First-principles data

Task: estimate the r²SCAN + spin-orbit coupling result for Mo5Ge3C (space group P6_3/mcm) (r2SCAN structure).
Answer: ballistic conductance per area (across the (0001) plane) 0.667 ×10¹⁵ S/m², ballistic conductance per area (across the (10-10) plane) 0.364 ×10¹⁵ S/m², ballistic conductance per area (across the (11-20) plane) 0.369 ×10¹⁵ S/m² and ballistic conductance per area (across the (10-11) plane) 0.566 ×10¹⁵ S/m²

Q: What does PBEsol on HSE06 geometries give for the point defect Pt_{Si} in β-silicon nitride (space group P6_3/m) (charge -3, spin 1/2, about C1 symmetry, nucleus: Si with 4 N at 1.66 to 1.77 Å, 3.26 Å from the atom with the most spin) (remark: the isotropic part lacks core polarization)?
A: The isotropic ²⁹Si hyperfine coupling a is 4.19 MHz and the axial ²⁹Si hyperfine coupling b (A∥ = a + 2b) is -1.67 MHz.

Q: What does scalar-relativistic Hartree-Fock give for an isolated pair of neutral Al and Ir atoms (lowest electronic state found, spin-unrestricted) (remark: unlike r2SCAN's)?
A: The net number of unpaired spins (0.4 Å apart) is 2, the net number of unpaired spins (1 Å apart) is 2, the net number of unpaired spins (1.1 Å apart) is 2, the net number of unpaired spins (1.2 Å apart) is 2 and the net number of unpaired spins (1.5 Å apart) is 2.

Task: estimate the CCSD(T)//ωB97X-D3(BJ) result for the reaction WO2Br(g) + e⁻ → WO2⁻(g) + Br(g) (remark: not checked against measurements; some of this molecule's thresholds have a large triples correction; includes a large, rough spin-orbit shift; spin-contaminated).
Answer: thermochemical threshold energy at 0 K 2.05 eV

Task: estimate the LDA result for HfO2:Ca (Pca2₁, 3.12% cation-site substitution, 1.56% of O sites vacant for charge balance) ((111) film at 0% biaxial strain, one quasi-random Hf31CaO63 cell) (remark: not checked against measurements).
Answer: lattice constant a 5.185 Å, lattice constant b 4.984 Å and lattice constant c 5.016 Å

Task: estimate the r²SCAN-D4/SMD//B3LYP-D4 with no outer waters and a literature proton hydration energy result for the deprotonation of [YF(H2O)7]²⁺ in water to give [YF(OH)(H2O)6]⁺ and H⁺ (remark: the same calculation in ωB97M-V/SMD missed its lab check; the method's mean absolute error on like measurements is 4.0 log units).
Answer: pKa at 25 °C 10.1

Task: estimate the HSE06 on r²SCAN geometries result for an O atom (bonded to 1 In, 1 Ga and 2 Zn; 2.36 Å from the defect) at an O vacancy (charge 0; the missing O was bonded to 2 In and 2 Zn; nearest metals In at 1.3 Å, In at 1.8 Å, Zn at 2.3 Å, Zn at 2.7 Å and Ga at 3.5 Å) in amorphous multicomponent oxide with In, Ga and Zn cations in a mole ratio of 2:1:1 (remark: such values missed their lab check; a learned potential made the glass; includes a lasting rearrangement of the glass).
Answer: quadrupole coupling C_Q of ¹⁷O -3.27 MHz

Task: estimate the B2GP-PLYP-D3(BJ)//ωB97X-D3(BJ) result for the gas-phase ion-pair formation e⁻ + Rh(allyl)3 → Rh(allyl)2⁺ + allyl⁻ + e⁻ (remark: not checked against measurements).
Answer: thermochemical threshold energy at 0 K 8.09 eV

Task: estimate the LC-ωPBE-D3(BJ)/SMD//B3LYP-D4 result for Si–N bond cleavage in the silicon oxynitride cluster model Si(NHSiH3)(OSiH3)(OH)-NHSiH3 by H3PO4 in aqueous solution (3 further explicit waters, etchant at 1 mol/L, associative path) (remark: this method missed its lab check; ωB97M-V's Si-N barriers are far below those from measured etch rates).
Answer: Gibbs energy barrier at 25 °C (largest rise from the reactants or any minimum reached first) 44.9 kJ/mol and log10 of the Eyring rate per bond in s⁻¹ (25 °C, 1 mol/L of etchant) 4.9

Task: estimate the r²SCAN+rVV10 result for the reaction SiH2Cl2(g) + H* → SiH2Cl* + HCl(g) (exchange with a surface group; the two bonds swap partners) at a surface Si atom on H-covered 4H-SiC(0001) (0.98 nm² cell).
Answer: length of the new Si-Si bond in the product 2.42 Å

Q: What does r²SCAN give for F substituting for Co in an off-center position in cobalt monosilicide (space group P2_13)?
A: The relaxation volume (216-site supercell) is 4.8 Å³, the distance from the defect atom to the nearest Si atom is 1.72 Å, the displacement of the F defect atom from the center of its site is 0.84 Å and the Bader charge of the F defect atom is -0.96 e.

Q: What does scalar-relativistic r²SCAN give for a pair of neutral Nb and W atoms in vacuum (lowest electronic state found, the interaction energy over the bare nuclei's repulsion) (remark: not checked against measurements)?
A: The screening function (0.8 Å apart) is 0.0111, the screening function (0.9 Å apart) is 0.00742 and the screening function (1 Å apart) is 0.00491.